## slab model of the monoclinic Hf0.5Zr0.5O2 (100) surface (P21/c, free-standing, 6 cation layers), hafnium planes alternating with zirconium planes, each surface having 1 oxygen atom(s) per 27 Å² cell replaced with 2 fluorine atoms apiece
r2SCAN+rVV10 results
remark: not checked against measurements
average M–O_4c bond length at the lower-vacuum-level surface: 2.21 Å
avg. O Bader charge (bound to 4 cations, lower-E_vac face): -1.37 e